First-principles data

Q: What does r²SCAN+rVV10+SOC give for ZrAgAl [P-6m2]?
A: The electronic density of states near the Fermi level (within about 0.2 eV) is 0.582 states/eV per atom and the mean Fermi velocity ⟨v<sub>F</sub>⟩ is 4.065 10⁵ m/s.

Q: What does DFT-PBEsol give for a neutral S-on-Ag antisite in Na2AgAsS4 [I-4] (32-atom cell)?
A: The net spin magnetisation per cell is 0.999 Bohr magnetons and the maximum local spin moment is 0.147 Bohr magnetons.

Task: estimate the vdW-DF2 result for orthorhombic Zr<sub>3</sub>Ga<sub>5</sub> [Cmcm, no. 63].
Answer: electronic density of states near the Fermi level (within about 0.4 eV) 0.429 states/eV per atom

Task: estimate the hybrid DFT (HSE06) result for SrMg2Rh [R3m].
Answer: electronic density of states near the Fermi level (within about 0.2 eV) 0.387 states/eV per atom and mean Fermi velocity ⟨v<sub>F</sub>⟩ 6.580 10⁵ m/s

Task: estimate the DFT-PBEsol result for a neutral In interstitial (In<sub>i</sub>) in tetragonal In<sub>9</sub>Sn<sub>2</sub>Bi [P4/mmm, no. 123] (relative to the pure elements, supercell of 24 atoms).
Answer: defect formation energy 0.99 eV

Task: estimate the MACE-MPA-0 (machine-learned potential) result for the (010) monoclinic K<sub>2</sub>HOBr surface [P2<sub>1</sub>/m, no. 11] (t<sub>film</sub> = 4.2 Å).
Answer: surface energy γ 0.26 J/m2

Task: estimate the DFT (r2SCAN) result for the (010) IrZnLa2O6 surface [P21/c] (8.6 Å film).
Answer: ionisation energy 4.66 eV

Q: What does PET-OMat-S (machine-learned potential) give for a neutral N interstitial (N<sub>i</sub>) in hexagonal Sc<sub>3</sub>GeN<sub>2</sub> [P6<sub>3</sub>/mmc, no. 194] (relative to the pure elements, supercell of 36 atoms)?
A: The defect formation energy is 0.05 eV.

Q: What does r²SCAN+D3(BJ) give for tetragonal BaCaZn [P4/mmm, no. 123]?
A: The electronic density of states near the Fermi level (within about 0.4 eV) is 0.842 states/eV per atom.

Q: What does hybrid DFT (HSE06) give for the (100) tetragonal CdZn<sub>2</sub>STe<sub>2</sub> surface [I-4m2, no. 119] (t<sub>film</sub> = 6.3 Å)?
A: The surface energy γ is 0.28 J/m2.

Task: estimate the DFT-PBEsol result for a Li-for-Cu substitution (Li<sub>Cu</sub>) (site 1 of 2) in tetragonal NiCu<sub>6</sub>Zn [P4/mmm, no. 123] (1-in-24 replacement).
Answer: substitution energy -0.07 eV

Task: estimate the DFT-PBEsol result for Zn5SeTe4 [I-4].
Answer: formation energy from the elements -0.44 eV atom⁻¹

Task: estimate the DFT (r2SCAN) result for the (100) tetragonal CuAl<sub>2</sub>AsSe<sub>2</sub> surface [I-4m2, no. 119] (t<sub>film</sub> = 7.9 Å).
Answer: ⟨d<sub>NN</sub>⟩ 2.381 Å, geometric slab thickness excluding atomic radii 6.652 Å and closest atom–atom distance 2.301 Å

Q: What does r²SCAN+SOC give for a neutral missing Ir atom (V<sub>Ir</sub>) in orthorhombic IrCu<sub>2</sub>Al<sub>4</sub> [Cmmm, no. 65] (28-atom simulation cell)?
A: The electronic density of states near the Fermi level (within about 0.4 eV) is 0.223 states/eV per atom.

Task: estimate the PET-MAD-S 1.6 (machine-learned potential) result for HfS2 [Fd-3m].
Answer: formation energy from the elements -1.83 eV atom⁻¹

Task: estimate the DFT (r2SCAN) result for tetragonal Cr<sub>3</sub>Al<sub>4</sub> [I4/mmm, no. 139].
Answer: electronic density of states near the Fermi level (within about 0.4 eV) 0.392 states/eV per atom, spin polarization near E<sub>F</sub> -17.44 % and maximum local spin moment 2.198 Bohr magnetons

Q: What does DFT (r2SCAN) give for a neutral H interstitial in Ba3ZrCr2O9 [P-3m1] (30-atom cell, from the pure elements) (remark: doubtful: the cell's symmetry or starting geometry may have kept it from a lower structure)?
A: The defect formation energy is 2.70 eV.

Q: What does r²SCAN+SOC give for the (11-20) rhombohedral SrCaF<sub>2</sub> surface [R-3m, no. 166] (t<sub>film</sub> = 12.3 Å)?
A: The electronic density of states near the Fermi level (within about 0.2 eV) is 0.264 states/eV per atom.

Q: What does DFT (r2SCAN) give for the (001) orthorhombic Fe<sub>2</sub>Pd<sub>7</sub> surface [Fmmm, no. 69] (t<sub>film</sub> = 11.6 Å)?
A: The total magnetic moment per atom is 1.03 μ_B/atom.

Q: What does DFT-PBEsol give for cubic Ba<sub>4</sub>As<sub>2</sub>S [Fd-3m, no. 227]?
A: The volume is 42.6 Å³ per atom.

Task: estimate the r²SCAN+SOC result for the (110) surface of Bi3Te2Se2 [C2/m] (12.5 Å film) (remark: doubtful: it includes the strain energy of another functional's geometry).
Answer: surface energy γ 0.27 J/m2

Q: What does DFT (r2SCAN) give for a N-for-S substitution (N<sub>S</sub>) (site 1 of 3) in orthorhombic Pb<sub>5</sub>CdS<sub>3</sub>Se<sub>3</sub> [Pmm2, no. 25] (1-in-6 replacement)?
A: The computed maximum gap around the Fermi energy is 0.481 eV and the computed HOMO-LUMO gap is 0.000 eV.

Q: What does DFT-PBEsol give for tetragonal yttrium platinum borocarbide [I4/mmm, no. 139]?
A: The c<sub>33</sub> is 382.6 GPa, the c<sub>44</sub> is 61.67 GPa and the Voigt-Reuss-Hill Poisson ratio ν<sub>VRH</sub> is 0.324.

Task: estimate the HISS+SOC result for the (010) orthorhombic Au<sub>2</sub>ZnAl<sub>2</sub> surface [Pmmn, no. 59] (t<sub>film</sub> = 6.5 Å).
Answer: computed bandgap 0.00 eV